Calculated properties

IrRuPt8Ni2Si8 (space group Pm)
functional: HISS+SOC
remark: doubtful: it includes the strain energy of another functional's geometry
RuPt4NiSi4–IrPt4NiSi4 mixing energy (Amm2 endmembers as reference): -0.611 meV atom⁻¹